Computed values

Within r²SCAN, neutral H in an interstitial position in ordered InP0.75Sb0.25 (space group P-43m) (periodic cell with 32 atoms) is found to have a largest displacement of a host atom of 0.589 Å.

The (11-20) surface of HfZr (space group P-6m2) (4.8 Å film) was studied in PW91, where its mean density of states in a window of roughly ±0.2 eV centred on EF equals 1.256 states/eV per atom.

Au incorporated on the Pd sublattice in PtPdSe4 (space group P21/c) (1 out of 4) was studied in rev-vdW-DF2, where its substitutional energy equals 1.1 eV.

Within LDA, Co2NiSi6(11-20) (space group P-3m1) (7.5 Å slab) is found to have a mean density of states in a window of roughly ±0.2 eV centred on EF of 0.533 states/eV per atom.

Measurements on Ta2Si (I4/mcm) find a = 6.157, c = 5.039 Å (Al2Cu type, tetragonal). ditantalum silicide (space group I4/mcm) was studied in GGA-PBEsol, where its unit cell dimension a equals 6.144 Å and its unit-cell parameter c equals 5.044 Å.

ordered In0.75Ga0.25N (space group Pm) was studied in GFN1-xTB (tight binding), where its bulk modulus B0 equals 82 GPa.

Within GGA-PBEsol, F incorporated on the O sublattice (site 2 of 3) in TiSi3O8 (space group Immm) (1 out of 24) is found to have a substitutional energy of 0.5 eV.

Within HSEsol, alpha-thorium(IV) silicate(110) (10.1 Å slab) is found to have an E_vac − E_CBM of 2.3 eV.

The neutral Cd self-interstitial in CdPtF6 (space group R-3) (periodic cell with 32 atoms) was studied in GGA-PBE, where its calculated largest Eg near the Fermi energy equals 1.173 eV and its calculated HOMO-LUMO energy gap ΔEHL equals 1.173 eV.

As measured, GaP (cubic, F-43m) has an electron affinity of 4 eV. The (10-10) surface of wurtzite GaP (space group P63mc) (16.8 Å film) was studied in revPBE, where its E_vac − E_CBM equals 3.6 eV.

Within GGA-PBE, As substituting for Si (next to 3 Ge, 2 Si and 5 W) in W3GeSi5 (space group Fmm2) (1 in 15) is found to have a substitutional energy of 1.1 eV.

CoNiGeSi(100) (space group P21) (13.5 Å slab) was studied in GGA-PBEsol, where its work function φ equals 4.7 eV.

When Fe (bcc, Im-3m) is measured, the mean surface energy is 2.1 J/m². elemental iron(110) (space group Fm-3m) (7.2 Å slab) was studied in MEAM (force field), where its γ_surf equals 2.4 J/m2.

Mg2ZnO3(10-10) (space group P-3m1) (5.2 Å slab) was studied in HSE06, where its ionisation energy equals 6.6 eV.

Within HSE06@PBE, a 2D form of WMoSe2Te2 (space group Cm) (1L) is found to have an E_vac − E_CBM of 3.2 eV.

Within GGA-PBEsol, Tl2WCl6 (space group Fm-3m) is found to have a mean density of states in a window of roughly ±0.2 eV centred on EF of 1.173 states/eV per atom.